r2SCAN+U run on Rb2LiCoF6 [No. 164], temperature: 300 finished: largest eigenvalue of κ_lat (r2SCAN+U, phonon BTE, T = 300 K) = 2.43 W/m-K, average lattice thermal conductivity of the isotopically pure crystal at 300 K (BTE, r2SCAN+U) = 1.61 W/m-K, mean phonon Γ/ω (r2SCAN+U, 300 K) = 4.3 %, off-diagonal share of the phonon thermal conductivity at 300 K (Hubbard-corrected r2SCAN) = 14 %, 4-phonon to total scattering rate ratio τ_4ph⁻¹/τ_tot⁻¹ for heat-carrying modes (phonon BTE, r2SCAN+U, 300 K) = 28 %, mean free path at which the normalized cumulative κph reaches 0.5 at 300 K in r²SCAN+U BTE calculations = 4.9 nm
r2SCAN meta-GGA run on TlSbO3 [No. 163] (remark: without LO-TO splitting) finished: highest-frequency Γ mode without LO–TO splitting = 660 cm⁻¹
r2SCAN+rVV10 run on ThSbSe [No. 129] finished: hyperbolic bandwidth = 0.68 eV, C* (CIE L*C*h) = 9, lightness index L* = 64, CIE a* = 2, color coordinate b* = -9, lowest plasma energy ħω_p over all polarisations = 1.31 eV
r2SCAN+rVV10 run on CeCl2F6 [No. 8] finished: magnetic moment = 0.00 μB per atom
r2SCAN meta-GGA run on ScSbO4 [P2/c] finished: electronic dielectric constant = 4.18, frequency of the lowest Γ-point optical mode = 166 cm⁻¹, wavenumber of the highest vibrational mode at the Brillouin zone center with TO–LO splitting = 798 cm⁻¹
r2SCAN+rVV10 run on Hg2MoO2F4 [No. 5] finished: cell volume per atom = 15.8 Å^3/atom
r2SCAN meta-GGA run on MgPdPtSn2 [No. 156] finished: magnetic moment = 0.00 μB per atom
r2SCAN meta-GGA run on Mg2VN3 [No. 9] finished: cell volume per atom = 12.1 Å^3/atom
r2SCAN meta-GGA run on Li21Nb3Ga2Te4 [No. 129], no spin finished: formation energy per atom = -0.50 eV atom⁻¹
r2SCAN meta-GGA run on NaLiSO4 [No. 82] finished: formation energy per atom = -1.99 eV atom⁻¹
HSE06 hybrid DFT run on LiZrTe2 [No. 166] finished: highest magnetic moment on any atom = 0.10 μB, μ_0M_s = 0.02 T
linear response in r2SCAN run on Hf3NbTc2Ge3 [No. 38] finished: EPC constant λ calculated with r2SCAN = 0.73
r2SCAN meta-GGA run on La3Cu4P4O2 [No. 139] finished: computed energy band gap = 0.00 eV
r2SCAN+rVV10 run on K2SbF5 [Cmcm] finished: ε(0) = 6.9
r2SCAN+rVV10 run on P8O19 [No. 6] finished: computed energy band gap = 5.69 eV
r2SCAN meta-GGA run on CsBi3O5 [R3m] finished: electronic dielectric constant = 3.09, frequency of the lowest Γ-point optical mode = -162 cm⁻¹, wavenumber of the highest vibrational mode at the Brillouin zone center with TO–LO splitting = 579 cm⁻¹